Formula & Case & Functional & Remark & Result \\
\hline
amorphous oxide of Ga and Zn in the atomic ratio 5:1 & O atom (neighbours Ga at 1.82 Å (which has 4 O), Ga at 1.84 Å (4 O), Zn at 2.00 Å (4 O)), quenched structure 7, no defects, broadening of 1 eV, energy axis shifted so the ZnO peak matches experiment & r2SCAN with half a core hole & such values missed their lab check; a learned potential made the glass & O K-edge absorption onset at a cross section of 0.25 Mb 532.94 eV; center of gravity of the O K-edge absorption from 528 to 548 eV 539.12 eV; location of the 1st of 2 maxima in the O K-edge absorption cross-section 536.1 eV; O K-edge absorption peak energy (2nd of 2 peaks) 539.1 eV \\
amorphous SiO2 with 4.1 OH per nm² & C atom (in a molecule with no bond to the surface; bonded to 3 H and N; one of 10 alike) of intact adsorbed Ta(NMe2)5, coverage 0.69 per nm² & r2SCAN ΔSCF on r2SCAN+rVV10 geometries & not checked against measurements; one small patch, and a learned potential made the glass; the surface is metastable, as it has a lower form; at best metastable, as a reacted form is lower & ΔBE(C 1s) referenced to C with 3 H neighbors and one N neighbor in gaseous Ta(NMe2)5 -0.12 eV; initial-state part of the C 1s shift (relative to C bonded to 3 H and N in gaseous Ta(NMe2)5) 0.46 eV \\
interfacial In dangling bond backed by two As and one O, with H added, in Al$_2$O$_3$ on In-terminated InAs(001) & 0.5 Å inside InAs from interface 2, where its bottom cation-terminated (001) surface meets Al$_2$O$_3$ & DFT (r2SCAN) & one site in one model; a nearby site is lower; a lower state of another sort isn't counted; a lower structure may be missing; not checked against measurements & passivation reaction energy E$_r$ (products minus reactants) using H$_2$ molecules as the reference, with the Fermi level halfway between the InAs band edges 0.68 eV \\
the reaction CH3CH2I* → CH2CH2I* + H* on Ru(0001) precovered with 5.9 Cl per nm² & 1.02 nm² cell & harmonic transition-state theory on RPBE//rev-vdW-DF2 & the barrier may be too high, as the path starts above the reactants' lowest state; any barrier to entering the layer is left out & log₁₀ of the reaction probability per gas-surface collision at 300 °C, without blocking by the layer -17.3 \\